First-principles data

DFT (PBEsol) gives a neutral Zr vacancy in ScZr₂ZnN in P4/mmm (30-atom supercell) a density of states N(E) averaged over approximately EF ± 0.4 eV of 0.587 states/eV per atom.
PET-MAD-S 1.6 (machine-learned potential) gives the (100) surface of Au2Zn3 in Fdd2 (9.2 Å film) a surface energy γ of 0.8 J/m².
PBEsol+DMFT predicts that a Pd dopant on an Al site in 2H delafossite silver aluminium oxide (1 out of 8) has a maximum dynamically screened moment of a d shell in the paramagnetic state of 0.563 Bohr magnetons and a maximum instantaneous local moment of a d shell of 1.210 Bohr magnetons.
DFT (PBEsol) gives a (100)-oriented surface of Cu₃In in I4/mmm (5.7 Å thick layer) (remark: doubtful) a density of states N(E) averaged over approximately EF ± 0.2 eV of 0.368 states/eV per atom.